DFT results

Compound  System  Theory  Remark  Result
hydrogen-terminated Si(001)-2×1 surface, in-plane strain −1.5% (positive = tensile)  neutral Te atom on Si's site, A = 2.29 nm² per surface cell  r2SCAN+rVV10  includes a rearrangement of the surface  average Te–host bond length, third atomic layer, beneath a dimer row 2.56 Å
clean 2×1 Si(001) with all top-layer sites occupied by antimony  neutral Te atom on Si's site, A = 2.36 nm² per surface cell  r2SCAN+rVV10  includes a rearrangement of the surface  average Te–host bond length, third atomic layer, beneath a dimer row 2.57 Å; mean Te–host bond length at a layer-4 site between the dimer rows 2.62 Å